Computed values

DD-r2SCANH with spin-orbit coupling run on CdBeSe₂ (No. 122) finished: offset of the lowest direct gap above the band gap computed with DD-r²SCANH = 0.00 eV
DD-r2SCANH run on 27H-silicon carbide finished: offset of the lowest direct gap above the band gap computed with DD-r²SCANH = 1.73 eV
DD-r2SCANH with spin-orbit coupling run on V₂TeO₇ (No. 19) finished: offset of the lowest direct gap above the band gap computed with DD-r²SCANH = 0.00 eV
DD-r2SCANH with spin-orbit coupling run on BaHgS2 (I4/mcm) finished: offset of the lowest direct gap above the band gap computed with DD-r²SCANH = 0.10 eV
DD-r2SCANH run on CaSi₂B₂O₈ (No. 62) finished: offset of the lowest direct gap above the band gap computed with DD-r²SCANH = 0.00 eV
DD-r2SCANH with spin-orbit coupling run on TlIn₅Hf₂(BO₃)₈ (No. 148) finished: offset of the lowest direct gap above the band gap computed with DD-r²SCANH = 0.24 eV
DD-r2SCANH with spin-orbit coupling run on PbTaO2N (P31) finished: offset of the lowest direct gap above the band gap computed with DD-r²SCANH = 0.14 eV
DD-r2SCANH run on Si₁₂B₁₃O₂₄N₁₃ (No. 174) finished: offset of the lowest direct gap above the band gap computed with DD-r²SCANH = 0.59 eV
DD-r2SCANH run on ScAlF₆ (No. 148) finished: offset of the lowest direct gap above the band gap computed with DD-r²SCANH = 0.00 eV
DD-r2SCANH with spin-orbit coupling run on CeCdF₆ (No. 148) finished: offset of the lowest direct gap above the band gap computed with DD-r²SCANH = 0.00 eV
DD-r2SCANH with spin-orbit coupling run on MoSeS (P3m1) finished: offset of the lowest direct gap above the band gap computed with DD-r²SCANH = 0.66 eV
DD-r2SCANH with spin-orbit coupling run on CdZn4Te5 (P3m1) finished: offset of the lowest direct gap above the band gap computed with DD-r²SCANH = 0.00 eV
DD-r2SCANH with spin-orbit coupling run on Al2WO6 (P321) finished: offset of the lowest direct gap above the band gap computed with DD-r²SCANH = 0.00 eV
DD-r2SCANH with spin-orbit coupling run on Zr8O15H2 (Pmm2) finished: offset of the lowest direct gap above the band gap computed with DD-r²SCANH = 0.02 eV
DD-r2SCANH with spin-orbit coupling run on Pb₂BeSi₂O₇ (No. 136) finished: offset of the lowest direct gap above the band gap computed with DD-r²SCANH = 0.00 eV
DD-r2SCANH with spin-orbit coupling run on Zn3TeO4F4 (P2/c) finished: offset of the lowest direct gap above the band gap computed with DD-r²SCANH = 0.00 eV
DD-r2SCANH run on δ-aluminum oxyhydroxide (No. 31) finished: offset of the lowest direct gap above the band gap computed with DD-r²SCANH = 0.00 eV
DD-r2SCANH with spin-orbit coupling run on Hg₂CdZnS₄ (No. 3) finished: offset of the lowest direct gap above the band gap computed with DD-r²SCANH = 0.00 eV
DD-r2SCANH with spin-orbit coupling run on In2Ge2O7 (Fd-3m) finished: offset of the lowest direct gap above the band gap computed with DD-r²SCANH = 0.00 eV
DD-r2SCANH with spin-orbit coupling run on α-yttrium fluorosulfide (No. 129) finished: offset of the lowest direct gap above the band gap computed with DD-r²SCANH = 0.00 eV
DD-r2SCANH with spin-orbit coupling run on Li₃Zn₂Be₂Al₃S₁₀ (No. 1) finished: offset of the lowest direct gap above the band gap computed with DD-r²SCANH = 0.00 eV
DD-r2SCANH run on CaMgP₈ (No. 2) finished: offset of the lowest direct gap above the band gap computed with DD-r²SCANH = 0.28 eV
DD-r2SCANH with spin-orbit coupling run on Sn₃BN₃ (No. 176) finished: offset of the lowest direct gap above the band gap computed with DD-r²SCANH = 0.14 eV
DD-r2SCANH with spin-orbit coupling run on HgCd3Te4 (P-43m) finished: offset of the lowest direct gap above the band gap computed with DD-r²SCANH = 0.00 eV